DFT results

Formula; Functional; Decimal logarithm of the hole number density per cubic centimetre; log₁₀ of the concentration of compensating charges in cm⁻³; Chemical-potential supersaturation [eV]
Ge with 35% Si, doped with 10^20.12 cm⁻³ Ga and 10^20 cm⁻³ Sn, grown at 750 °C with 10^0 bar of hydrogen; r2SCAN; 20.12; 12.74; -0.140